First-principles data

Q: What does r2SCAN+rVV10 give for polar orthorhombic (Pca21) Hf0.5Zr0.5O2 with Ca on 3.12% of the cation sites and compensating vacancies on 1.56% of the O sites ((111) film at -3% biaxial strain, one quasi-random Zr16Hf15CaO63 cell, uniform polarization reversal with oxygen crossing the cation planes, through Pbcm)?
A: The mean displacement of the anion sublattice relative to the cation sublattice is 0.660 angstrom and the path-averaged effective charge of an anion is -2.01 e.

Task: estimate the r2SCAN+rVV10 result for polar orthorhombic (Pca21) HfO2 with 6.25% Si on the cation sites, the dopants filling adjacent cation planes in turn, normal to the b axis (Pbcm-mediated uniform switching, O displaced through the metal planes, Hf30Si2O64 supercell, no external stress).
Answer: mean displacement of the anion sublattice relative to the cation sublattice 0.786 angstrom and path-averaged effective charge of an anion -2.05 e

Q: What does r2SCAN+rVV10 give for polar orthorhombic (Pca21) HfO2 with Sc on 6.25% of the cation sites and compensating vacancies on 1.56% of the O sites ((001) film at -3% biaxial strain, one quasi-random Hf30Sc2O63 cell, uniform polarization reversal with oxygen crossing the cation planes, through Pbcm)?
A: The mean displacement of the anion sublattice relative to the cation sublattice is 0.686 angstrom and the path-averaged effective charge of an anion is -1.95 e.

Q: What does r2SCAN+rVV10 give for wz-Al0.67Sc0.33N with a cation-site La concentration of 16.7% ((0001) film, -3% biaxial strain, Al24Sc16La8N48 SQS cell, homogeneous polarization switching via the h-BN-like structure)?
A: The mean displacement of the anion sublattice relative to the cation sublattice is 1.231 angstrom and the path-averaged effective charge of an anion is -2.91 e.

Q: What does r2SCAN+rVV10 give for Yb-substituted polar orthorhombic HfO2 with Yb on 12.5% of cation sites and 3.12% of the O sites vacant to compensate it (stress-free, single Hf28Yb4O62 special quasirandom structure, collective polarization reversal through the nonpolar tetragonal intermediate)?
A: The mean displacement of the anion sublattice relative to the cation sublattice is 0.426 angstrom and the path-averaged effective charge of an anion is -1.99 e.

Q: What does r2SCAN+rVV10 give for wurtzite AlN with Zn on 16.7% of the cation sites and Hf on 16.7% of the cation sites (stress-free, one quasi-random Al32Zn8Hf8N48 cell, uniform polarization reversal through the layered hexagonal structure)?
A: The mean displacement of the anion sublattice relative to the cation sublattice is 1.144 angstrom and the path-averaged effective charge of an anion is -2.97 e.

Q: What does r2SCAN+rVV10 give for polar orthorhombic (Pca21) Hf0.5Zr0.5O2 with Co on 3.12% of the cation sites and compensating vacancies on 1.56% of the O sites (stress-free, one quasi-random Zr16Hf15CoO63 cell, uniform polarization reversal through the tetragonal structure)?
A: The mean displacement of the anion sublattice relative to the cation sublattice is 0.539 angstrom and the path-averaged effective charge of an anion is -1.96 e.

Q: What does r2SCAN+rVV10 give for polar o-HfO2 co-doped on the cation sublattice with La (12.5%) and Nb (12.5%) (zero stress, single Hf24La4Nb4O64 SQS, homogeneous polarization switching via Pbcm, O ions crossing the cation planes)?
A: The mean displacement of the anion sublattice relative to the cation sublattice is 0.733 angstrom and the path-averaged effective charge of an anion is -2.02 e.

Q: What does r2SCAN+rVV10 give for ZrO2 in the polar orthorhombic Pca2_1 structure doped with Si at 6.25% of cation sites and containing uncompensated O vacancies at 1.56% of O sites (stress-free, single Zr30Si2O63 special quasirandom structure, collective polarization reversal through the nonpolar tetragonal intermediate)?
A: The mean displacement of the anion sublattice relative to the cation sublattice is 0.462 angstrom and the path-averaged effective charge of an anion is -1.96 e.

Q: What does r2SCAN+rVV10 give for oxygen-deficient wurtzite ZnO (4.17% of O sites vacant, no charge compensation) (Zn48O46 cell relaxed to zero stress, spatially uniform P reversal passing through the layered hexagonal configuration)?
A: The mean displacement of the anion sublattice relative to the cation sublattice is 1.232 angstrom and the path-averaged effective charge of an anion is -2.09 e.

Q: What does r2SCAN+rVV10 give for polar orthorhombic (Pca21) ZrO2 with Sr on 3.12% of the cation sites and compensating vacancies on 1.56% of the O sites ((001) film at -1% biaxial strain, one quasi-random Zr31SrO63 cell, uniform polarization reversal with oxygen crossing the cation planes, through Pbcm)?
A: The mean displacement of the anion sublattice relative to the cation sublattice is 0.683 angstrom and the path-averaged effective charge of an anion is -1.98 e.

Q: What does r2SCAN+rVV10 give for HfO2 (polar orthorhombic, Pca2_1) co-doped with Y on 6.25% and Sc on 6.25% of cation sites, with charge-compensating vacancies on 3.12% of the O sublattice (zero stress, single Hf28Y2Sc2O62 SQS, homogeneous polarization switching via Pbcm, O ions crossing the cation planes)?
A: The mean displacement of the anion sublattice relative to the cation sublattice is 0.746 angstrom and the path-averaged effective charge of an anion is -2.02 e.